Q: What does r²SCAN give for the (111) FeIr3 surface (Pm-3m)?
A: The surface energy is 2.30 J/m2.